Simulation summary

We ran DD-RSH-CAM on an In-for-Li substitution (InLi) in ferroelectric LiNbO₃ (remark: a further charge may be stable) and found that its highest stable defect charge state is 2 e and its lowest stable charge state q is 0.00 e.